First-principles data

At the DFT-PBEsol level, Au in place of Cu at a Σ5 symmetric tilt grain boundary in FCC Cu (boundary plane (310), tilt axis [001]) (one Au atom per 0.20 nm² of GB area, tension normal to the GB at 0 K, lateral lattice parameters fixed, 40-site bicrystal, minimum width 3.6 Å, GB spacing 12 Å) (remark: not checked against measurements; usually a few % past an instability) shows an ideal tensile strength (ITS, max. normal stress) of 18.7 GPa. According to r2SCAN+rVV10//rev-vdW-DF2, O2* dissociation to 2 O* on Rh(111) pre-covered with 9.9 O atoms/nm² (A = 1.01 nm²) (remark: the same calculation in rev-vdW-DF2 missed its lab check on clean surfaces' barriers; the layer rearranges into a higher form than its reference, and a lower one may exist; the search may have missed a lower arrangement of the layer; the slab's lower magnetic state isn't used) has a reverse activation barrier from the separately adsorbed products of 2.76 eV. At the LAK on r2SCAN geometries level, an O atom (bonded to 3 In and 1 Ga; 3.35 Å from the defect) at an O vacancy (charge 0; the missing O was bonded to 3 In; nearest metals In at 1.6 Å, In at 1.9 Å, In at 2.3 Å, In at 3.3 Å and In at 3.5 Å) in indium gallium oxide (amorphous, 2 In per 1 Ga) (remark: such values missed their lab check; a learned potential made the glass) shows a ¹⁷O quadrupole coupling C_Q (eQV_zz/h) of -3.95 MHz. According to HSE06 on r2SCAN geometries, an In atom (bonded to 6 O; 3.50 Å from the defect) at an O vacancy holding two H (charge +2; as one H on metal and a hydroxyl; the missing O was bonded to 1 In and 2 Ga; nearest metals Ga at 1.9 Å, Ga at 2.2 Å, In at 2.8 Å, In at 3.4 Å and In at 3.5 Å) in amorphous In-Ga-Zn oxide (In:Ga:Zn = 3:1:1) (remark: such values missed their lab check, which had only other elements; a learned potential made the glass) has an indium-115 quadrupolar coupling C_Q of 155 MHz. At the r2SCAN on r2SCAN+rVV10 geometries level, a C atom (in C4H12N2Sb; bonded to 3 H and N; 1.2 Å above the adsorbate-free surface's top heavy atom) of the adsorbed product of the step O-H* + Sb(NMe2)3 → O-Sb(NMe2)2* + HNMe2 on hydroxylated monoclinic HfO2(-111), with 2.3 terminal OH and 2.3 bridging OH per nm² (coverage 0.76 per nm²) (remark: the product may have lower forms; less sure, as electrons probably drifted into a level that the hole pulls down) shows a Bader atomic charge q(C) in the core-hole final state, hole charge counted of -0.84 e and a gain in QTAIM electron population of the adsorbate due to the core hole (exaggerates the charge transfer) of 0.18. At the transition-state theory on rev-vdW-DF2//r2SCAN+rVV10 level, the etch step (*N)SiF3 + HF(g) + HF(g) → *NH + HF(g) + SiF4(g) (HF breaking the last Si-N back bond, with a second HF as the proton's relay; once the site has reacted with 2 HF) on amorphous Si3N4 with 4.3 NH2 and 4.3 NH per nm² (site with one Si atom initially bonded to three F (1.58, 1.58, 1.58 Å) and one N (1.67 Å), 1.16 nm² surface cell) (remark: r2SCAN+rVV10 missed its lab check on barriers; a higher saddle may lie on the way; its edge-sharing tetrahedra may be unusually reactive; one patch of a glass that a learned potential made; one site of one small amorphous model; the products lie above the transition state; the surface is metastable, as it has a lower form) shows a log10(k/s⁻¹) from the adsorbed state at 25 °C of -11.7, a log10(k/s⁻¹) from the adsorbed state at 250 °C of -1.6 and a log10(k/s⁻¹) from the adsorbed state at 600 °C of 3.7. According to r2SCAN+rVV10, HfCp(NMe2)3 adsorbed on α-cristobalite SiO2(101) with 4.9 F per nm² (coverage 0.61 per nm², intact) has a deformation energy of the substrate of 0.01 eV, an adsorbate distortion energy of 0.02 eV, an E_int between the deformed adsorbate and surface of -0.67 eV and an E_ads,nl (nonlocal dispersion part of the adsorption energy) of -0.49 eV. According to r2SCAN+rVV10, a shorted wurtzite-Al0.67Sc0.33N (0001) capacitor with Pt(111) as the lower and W(110) as the upper electrode (8 cation planes thick, ordered alloy with zigzag chains of the rarer cation, fcc Pt and bcc W strained to fit the film, abrupt single-domain model, polarized toward the top interface, planes counted from the interface that the polarization points away from) (remark: not checked against measurements; an electrode reconstructed) has a LDOS at EF (cation plane 7) of 0.0092 per eV per cation and a LDOS at EF (cation plane 8) of 0.039 per eV per cation. According to DFT-r2SCAN, polar orthorhombic (Pca21) HfO2 with Y on 3.12% of the cation sites and F on 1.56% of the anion sites (stress-free, one quasi-random Hf31YO63F cell) (remark: not checked against measurements) has a direction-averaged optical permittivity of 4.66. According to harmonic transition-state theory on r2SCAN+rVV10//rev-vdW-DF2, the splitting of Ni(PF3)3* into Ni(PF3)2* and PF3* on the Ni2Al3(10-11) surface with aluminum as the outermost layer (remark: the same calculation in rev-vdW-DF2 missed its lab check on barriers; an adsorbate has partly split; no saddle was found on the path) has a 300 °C reverse rate constant per site at unit coverages, log10(k/s⁻¹) of -5.2. At the ωB97X-D3(BJ) level, the gas-phase protonolysis TS for ZrCl4 + CH3SH → Zr(CH3S)Cl3 + HCl (singlet pathway) shows a forming H–Cl bond length of 1.39 angstrom and a forming-bond H-Cl Mayer BO of 0.68. At the optB86b-vdW on r2SCAN geometries level, Ge migration by the interstitial mechanism in Pd2Si (P-62m) (remark: not checked against measurements) shows a migration energy along [001] of 3.08 eV, an upper bound on the migration barrier for three-dimensional diffusion of 3.77 eV and a highest saddle-point energy along the Ge diffusion path relative to bulk Ge of 3.42 eV. According to HSE06 on r2SCAN geometries, an O atom (bonded to 1 In, 1 Ga and 1 Zn; 2.76 Å from the defect) at an O vacancy with two H 2.2 and 4.7 Å away (charge +2; as one H on metal and a hydroxyl; the missing O was bonded to 2 In, 1 Ga and 1 Zn; the metals nearest to the vacant site are Zn at 2.0 Å, Ga at 2.1 Å, In at 2.5 Å, In at 2.9 Å and Ga at 3.2 Å) in amorphous multicomponent oxide with In, Ga and Zn cations in a mole ratio of 1:2:1 (remark: such values missed their lab check; a learned potential made the glass) has a ¹⁷O quadrupole coupling C_Q (eQV_zz/h) of 4.53 MHz. At the rev-vdW-DF2//r2SCAN+rVV10 level, the reaction 1/2 Cl2(g) → Cl(surface) on Co(0001) + 1.6 Cl/nm² (adsorbed on the bare surface) (cell area 0.63 nm²) (remark: r2SCAN+rVV10 missed its lab check) shows a coverage-averaged reaction energy, 0 → this coverage of -2.36 eV. At the r2SCAN+rVV10//rev-vdW-DF2 level, the reaction MoCp2Cl2(g) + 2 AlH3(N(CH3)3)(g) → Mo(s) + 2 AlCl(g) + 2 N(CH3)3(g) + 5/2 CH2CHCCH(g) + 3 H2(g) (remark: this method missed its lab check, putting depositions too far uphill) shows a reaction energy (electronic) of 8.51 eV, a free energy change of the reaction at 200 °C, 1 bar of each gas of 3.05 eV, a free energy change of the reaction at 300 °C, 1 bar of each gas of 2.01 eV and a free energy change of the reaction at 400 °C, 1 bar of each gas of 0.97 eV. According to HISS + transition-state theory with r2SCAN prefactors, interstitial H in amorphous In-Ga-Zn oxide (In:Ga:Zn = 1:1:2) (162-atom sample no. 6) (remark: a learned potential made the glass; the activation energy is too high, to judge by measurements) has a log₁₀(D / cm² s⁻¹) in charge state +1 at 100 °C of -17.0, a log₁₀(D / cm² s⁻¹) in charge state +1 at 200 °C of -13.7, a log₁₀(D / cm² s⁻¹) in charge state +1 at 300 °C of -11.6 and a log₁₀(D / cm² s⁻¹) in charge state +1 at 400 °C of -10.2. At the PBEsol on rescaled r2SCAN geometries level, F at an interstitial site in hexagonal NbN (P-6m2, no. 187) (most favorable position, F surrounded by 3 Nb and 6 N atoms, with respect to F in gaseous F2) (remark: not checked against measurements) shows a solution energy without ZPE correction of 0.94 eV and an E_sol incl. r2SCAN ZPE of 1.02 eV. At the r2SCAN+rVV10 level, polar orthorhombic (Pca21) ZrO2 with Ga on 3.12% of the cation sites and V on 3.12% of the cation sites (zero external stress, one special quasi-random Zr30GaVO64 cell, domain-wall-free switching with interchange of the spacer and polar layers) shows a mean displacement of the anion sublattice relative to the cation sublattice of 0.495 angstrom and a path-averaged dynamical charge of the anion of -1.96 e. At the r2SCAN+rVV10//rev-vdW-DF2 level, SiCH3 on Co/Si-terminated CoSi(100) in the presence of preadsorbed nitrogen (6.8 × 10¹⁴ atoms/cm²) (A = 1.17 nm²) (remark: the same calculation in rev-vdW-DF2 missed its lab check on clean surfaces; the surface itself rearranges; the layer rearranges into a lower form than its reference; may include a further rebuilding of the surface; the slab's lower magnetic state isn't used) shows a formation energy relative to CH4(g), SiH4(g) and H2(g) of -0.54 eV and an E_ads − E_ads(clean surface), positive if weaker of -0.12 eV. At the RPBE on r2SCAN geometries level, the recoil ejection of WF from the surface of initially bare W(110), then modified (added F: 7.1 per nm²) (kick along the outward normal to the group WF as a whole with ligands that it shared with its neighbours, which has 10 W-W, 1 W-F and 1 F-W bonds to the surface and whose W lies 1.55 Å below the highest atom, 0.85 nm² cell at 0 K) (remark: the same calculation in r2SCAN missed its lab check on differences between elements' cohesive energies) shows an energy cost of removing a neutral WF group with both fragment and surface held rigid of 8.58 eV. According to DFT-r2SCAN, an O atom (bonded to 3 In and 1 Zn; 3.14 Å from the defect) at an O vacancy with one H 4.1 Å away (charge +1; as H on metal; the missing O was bonded to 4 In; the metals nearest to the vacant site are In at 2.2 Å, In at 2.3 Å, In at 2.5 Å, In at 2.7 Å and Zn at 2.9 Å) in indium zinc oxide (amorphous, 5 In per 1 Zn) (remark: not checked against measurements; a learned potential made the glass; without the cell's charged background, about 0.2 eV higher per unit of positive charge; with the core hole its sign may differ) has an initial-state O 1s core-level shift (CLS) from the mean O binding energy in the defect-free film of 0.03 eV and an initial-state contribution to the O 1s binding energy shift, referenced to the same atom with no defect present of 0.06 eV. At the DD-r2SCAN level, the complex formed by a F-for-O substitution and F at an interstitial site in monoclinic ZnGaInO4 (P2/m, no. 10) (cation-ordered structure, O site coordinated by 2 Ga + 2 Zn, average distance 1.99 Å, total magnetic moment 2 μB for q = +2 and 1 μB for q = +1, metastable configuration for q = +1) (remark: from an extrapolated curve; such values missed their lab check) shows a Franck–Condon energy EFC in final charge state +2, from the ground-state geometry of initial charge state +1 of 1.23 eV and a Huang–Rhys factor in charge state +2, starting from the geometry of charge state +1 of 37. At the LAK ΔSCF on r2SCAN geometries level, an In atom (neighbours O at 2.08, 2.14, 2.20, 2.28 and 2.30 Å; H at 1.91 Å; nearest metal Zn at 2.99 Å; 1.91 Å from the defect) at interstitial H (charge -1; as H on metal; nearest metals In at 1.9 Å, In at 2.0 Å, Zn at 2.9 Å, In at 3.1 Å and In at 3.1 Å) in indium zinc oxide (amorphous, 2 In per 1 Zn) (remark: not checked against measurements; a learned potential made the glass; usually not the lowest form at this charge; without the cell's charged background, about 0.2 eV higher per unit of positive charge) shows an indium 3d core-level binding energy minus its mean value in the film without defects of -0.14 eV. According to RPBE//rev-vdW-DF2, Ru(CH2CHCHCH2)(PhEt) adsorbed on Ru(0001) precovered with 3.8 NH per nm² (1.59 nm² cell, PhEt: ethylbenzene) (remark: the same calculation in rev-vdW-DF2 missed its lab check on clean surfaces; a bond is so stretched that an adsorbate may be little more than its pieces) has a ΔE_ads (negative for stable adsorption) of 0.50 eV and an E_ads − E_ads(clean surface), positive if weaker of 1.24 eV. According to DFT-r2SCAN, the complex formed by a C-for-Al substitution and a La-for-Al substitution in alpha-Al2O3 (charge 0, C1 symmetry, local vibrational mode: the 2nd highest of 3) (remark: its lab check passed, but had no case like this) has a ¹²C→¹³C isotope shift of the harmonic frequency for the defect's C atom of -21.6 cm-1. At the DFT-r2SCAN level, an Ir-for-Al substitution in AlN (net spin moment: 2 μB for charge 0, 3 μB for charge -1) (remark: from an extrapolated curve; such barriers missed their lab check, and real ones can be far lower) shows a hole capture barrier Eb (classical, CCD, initial charge state q = -1) of 1.14 eV. At the r2SCAN with HSE06 band edges level, an I-for-As substitution in cubic ordered Ga0.875Al0.125As (F-43m, no. 216) (ordered alloy, 16e, first shell 1 Al and 3 Ga at 2.45 Å on average, optimal growth conditions for the defect, Δμ_I = -1.06 eV, Δμ_As = -0.9 eV (elemental reference)) (remark: not checked against measurements) shows a ΔEf(q = +2) with the Fermi energy at the VBM of 0.57 eV, a ΔEf(q = 0) with the Fermi energy at the VBM of 3.24 eV and a midgap formation energy of 2.05 eV. At the r2SCAN-D4//ωB97X-D3(BJ) level, the encounter complex for gas-phase conversion of Al(C2H5)(CH3)Cl and Zn(C2H5)2 into Al(C2H5)2Cl and Zn(C2H5)(CH3) by ligand exchange (spin multiplicity 1) (remark: not checked against measurements) shows a ΔH(298 K) relative to separated reactants of -75.9 kJ/mol. At the DD-r2SCAN level, interstitial F in cubic CaF2 (Fm-3m, no. 225) (net spin moment: 1 μB for charge 0, 0 μB for charge -1) (remark: such values missed their lab check) shows a vertical PL energy, conduction band electron captured by the defect at q = 0 of 6.04 eV, an E_abs for electron photoemission to the conduction band from q = -1 (vertical) of 10.90 eV, a vertical emission energy for radiative hole capture at charge state -1 of 1.87 eV and a vertical absorption energy for exciting a valence band electron to the defect at charge 0 of 6.72 eV. At the dielectric-dependent r2SCAN hybrid on r2SCAN geometries level, Cu on Si's site at the Si core of the 90° Shockley partial in cubic SiC (F-43m, no. 216) (Burgers vector 1/6⟨112⟩, line along ⟨110⟩, glide plane (111), core structure: glide set, with the double-period reconstruction, one defect per 12.3 Å of line) (remark: the same calculation in r2SCAN missed its lab check in Si) shows a binding energy to the dislocation in charge state 0 (positive = attractive) of 2.86 eV. According to DFT-r2SCAN, an O atom (bonded to 1 In, 1 Ga and 2 Zn; 2.47 Å from the defect) at an O vacancy with one H 2.7 Å away (charge -1; as H on metal; the missing O was bonded to 2 In and 2 Zn; the metals nearest to the vacant site are In at 1.7 Å, Zn at 1.9 Å, In at 2.0 Å, Zn at 2.7 Å and Ga at 3.6 Å) in amorphous multicomponent oxide with In, Ga and Zn cations in a mole ratio of 5:1:6 (remark: such values missed their lab check; a learned potential made the glass; it may ionize in a larger cell; metals trap two of the electrons, and in HSE06 such forms are almost never as stable as charge +1) has a ¹⁷O quadrupole coupling C_Q (eQV_zz/h) of 1.47 MHz and a quadrupolar asymmetry of 0.75. At the ωB97M-V//ωB97X-D3(BJ) level, a ligand-exchange intermediate for TaH(CH3)2Cl2(g) + BH3(g) → TaH2(CH3)Cl2(g) + BH2CH3(g) (S = 0, new bonds formed and old bonds not yet broken) (remark: not checked against measurements) shows a ΔH(298 K) relative to separated reactants of -147.7 kJ/mol.